First-principles data

formula  system  theory  remark  result
In-Ga-Zn oxide (amorphous, 3:1:1 metal atomic ratio)  O atom (bonded to 2 In, 1 Ga and 1 Zn; 3.46 Å from the defect) at an O vacancy (charge 0; the missing O was bonded to 3 In; nearest metals In at 1.9 Å, In at 1.9 Å, In at 2.0 Å, Ga at 3.5 Å and In at 3.8 Å)  r2SCAN meta-GGA  such values missed their lab check; a learned potential made the glass  ¹⁷O quadrupolar coupling constant C_Q 3.02 MHz; ηQ 0.60
amorphous In-Ga oxide (In:Ga = 3:1)  O atom (bonded to 4 In; 2.63 Å from the defect) at an O vacancy holding one H (charge -1; as H on metal; the missing O was bonded to 3 In and 1 Ga; nearest metals In at 2.0 Å, Ga at 2.1 Å, In at 2.5 Å, In at 3.3 Å and In at 3.6 Å)  r2SCAN meta-GGA  such values missed their lab check; a learned potential made the glass; it may ionize in a larger cell; metals trap two of the electrons, and in HSE06 such forms are almost never as stable as charge +1; includes a lasting rearrangement of the glass  ¹⁷O quadrupolar coupling constant C_Q -2.27 MHz; ηQ 0.23
In-Ga-Zn oxide (amorphous, 4:2:3 metal atomic ratio)  O atom (bonded to 4 In at 2.10 to 2.46 Å), quenched structure 2, no defects  HSE06 on r2SCAN geometries  such values missed their lab check; a learned potential made the glass  ¹⁷O quadrupolar coupling constant C_Q 3.45 MHz
amorphous InGaZnO4 (cooled at 270 K/ps)  O atom (bonded to 1 In and 2 Ga; 2.20 Å from the defect) at an O vacancy (charge 0; the missing O was bonded to 2 In and 1 Ga; nearest metals In at 1.7 Å, In at 1.8 Å, Ga at 2.4 Å, Ga at 3.5 Å and In at 3.7 Å)  r2SCAN meta-GGA  such values missed their lab check; a learned potential made the glass; includes a lasting rearrangement of the glass  ¹⁷O quadrupolar coupling constant C_Q 5.41 MHz; ηQ 0.46
amorphous In-Ga-Zn oxide (In:Ga:Zn = 2:1:1)  O atom (bonded to 1 In, 1 Ga and 1 Zn; 3.10 Å from the defect) at an O vacancy holding one H (charge -1; as H on metal; the missing O was bonded to 3 In and 1 Zn; nearest metals Zn at 1.9 Å, In at 2.2 Å, In at 2.2 Å, In at 2.8 Å and Zn at 3.5 Å)  LAK on r2SCAN geometries  such values missed their lab check; a learned potential made the glass; it may ionize in a larger cell; metals trap two of the electrons, and in HSE06 such forms are almost never as stable as charge +1  ¹⁷O quadrupolar coupling constant C_Q 5.69 MHz
In-Ga-Zn oxide (amorphous, 2:1:2 metal atomic ratio)  O atom (bonded to 3 In at 2.07 to 2.16 Å), quenched structure 2, no defects  r2SCAN meta-GGA  such values missed their lab check; a learned potential made the glass  ¹⁷O quadrupolar coupling constant C_Q 4.92 MHz; ηQ 0.37
amorphous In-Ga-Zn oxide (In:Ga:Zn = 1:3:2)  O atom (neighbours Ga at 1.83 Å (which has 4 O), Ga at 1.87 Å (4 O), Zn at 1.95 Å (3 O); 3.08 Å from the defect) at interstitial H (charge -1; as H on metal; nearest metals Zn at 1.7 Å, Zn at 1.7 Å, Ga at 2.8 Å, Ga at 3.0 Å and Ga at 3.4 Å)  r2SCAN meta-GGA  such values missed their lab check; a learned potential made the glass; usually not the lowest form at this charge; the sign means little, as η is near 1  ¹⁷O quadrupolar coupling constant C_Q 5.49 MHz; ηQ 0.92
amorphous In-Zn-O with In:Zn = 1:5  O atom (bonded to 2 In and 2 Zn at 2.02 to 2.26 Å), quenched structure 2, no defects  HSE06 on r2SCAN geometries  such values missed their lab check; a learned potential made the glass  ¹⁷O quadrupolar coupling constant C_Q 3.35 MHz
amorphous In-Zn-O with In:Zn = 2:1  O atom (bonded to 3 In and 1 Zn at 2.08 to 2.34 Å), quenched structure 2, no defects  HSE06 on r2SCAN geometries  such values missed their lab check; a learned potential made the glass  ¹⁷O quadrupolar coupling constant C_Q 2.96 MHz
amorphous In-Zn-O with In:Zn = 1:3  O atom (bonded to 4 Zn; 3.85 Å from the defect) at interstitial H (charge -1; as a hydroxyl; nearest metals In at 2.3 Å, Zn at 2.4 Å, Zn at 2.6 Å, In at 2.7 Å and Zn at 2.7 Å)  LAK on r2SCAN geometries  such values missed their lab check; a learned potential made the glass; it may ionize in a larger cell; metals trap two of the electrons, and in HSE06 such forms are almost never as stable as charge +1  ¹⁷O quadrupolar coupling constant C_Q -2.11 MHz
In-Ga-Zn oxide (amorphous, 4:1:1 metal atomic ratio)  O atom (bonded to 4 In; 3.63 Å from the defect) at interstitial H (charge -1; as a hydroxyl; nearest metals In at 2.5 Å, Zn at 2.6 Å, In at 2.7 Å, In at 2.7 Å and In at 3.0 Å)  r2SCAN meta-GGA  such values missed their lab check; a learned potential made the glass; it may ionize in a larger cell; metals trap two of the electrons, and in HSE06 such forms are almost never as stable as charge +1; the sign means little, as η is near 1  ¹⁷O quadrupolar coupling constant C_Q 2.28 MHz; ηQ 0.97
amorphous In-Ga-O with In:Ga = 2:1  O atom (bonded to 2 In and 1 Ga at 1.83 to 2.30 Å), quenched structure 1, no defects  r2SCAN with semicore states  such values missed their lab check; a learned potential made the glass  ¹⁷O quadrupolar coupling constant C_Q 5.24 MHz